Computed values

1. CH₃ adsorbed on the (211) face of rhodium already covered with 1.7 cyclopentadienyl ligands per square nanometer, lateral cell area: 1.78 nm²: RPBE//rev-vdW-DF2 (remark: the same calculation in rev-vdW-DF2 missed its lab check on clean surfaces; the search may have missed a lower arrangement of the layer; the clean surface's cell may differ in width) adsorption energy difference from the bare surface (positive if weaker) 0.07 eV
2. H₂ on ruthenium(0001) with a Me-amd precoverage of 3.1 per nm², 1.59 nm² cell, Me-amd: N,N'-dimethylacetamidinate: rev-vdW-DF2 (remark: this method missed its lab check on clean surfaces; an adsorbed state may be short-lived; it may split as it lands; the clean surface's cell may differ in width) adsorption energy difference from the bare surface (positive if weaker) 0.18 eV
3. MeCp-precovered Ir(111) (1.9 ligands/nm²) with adsorbed CH₃CH₂O, lateral cell area: 1.61 nm²: RPBE//rev-vdW-DF2 (remark: the same calculation in rev-vdW-DF2 missed its lab check on clean surfaces; the clean surface's cell may differ in width) adsorption energy difference from the bare surface (positive if weaker) 0.09 eV
4. atomic O adsorbed on Mo(321) precovered with 7.8 O per nm², 1.67 nm² cell: RPBE//rev-vdW-DF2 (remark: the same calculation in rev-vdW-DF2 missed its lab check on clean surfaces; the layer rearranges into a higher form than its reference, and a lower one may exist; the clean surface's cell may differ in width) adsorption energy difference from the bare surface (positive if weaker) 0.44 eV
5. SiH₃SiH₂ adsorbate on Si-terminated NbSi₂(10-12) bearing 9.1 Cl atoms nm⁻², lateral cell area: 1.53 nm²: r2SCAN+rVV10//rev-vdW-DF2 (remark: the same calculation in rev-vdW-DF2 missed its lab check on clean surfaces; the surface itself rearranges; the layer rearranges into a higher form than its reference, and a lower one may exist; an adsorbed state may be short-lived; the layer has a lower arrangement that the search missed; the search may have missed a lower arrangement of the layer; may include a further rebuilding of the surface; the clean surface was searched harder than the layer) adsorption energy difference from the bare surface (positive if weaker) 1.74 eV